Calculated properties

Formula & Functional & Remark & Shortest bond from adsorbate Mo to surface Mo [Å] & Nearest surface Mo distance from adsorbate Cl [Å] & Nearest surface Mo distance from adsorbate O [Å] & Longest molybdenum-chlorine bond length in the adsorbate [Å] & Adsorbate Mo–O bond length [Å] \\
\hline
MoOCl$_2$ on the (110) surface of molybdenum & rev-vdW-DF2 & some starts fell apart, so it may be short-lived & 2.46 & 2.57 & 2.10 & 2.54 & 2.12 \\